Computed values

PtPd2Cu (space group Cmcm), (001) surface, 7.6 Å film
functional: r2SCAN
remark: doubtful
density of states within about 0.2 eV of the Fermi level: 1.393 states/eV per atom

cubic Ge4 Hf3 Mn4 Rh4 Zr1 (space group P-43m, #215)
functional: HSE06
volume: 14 Å³ per atom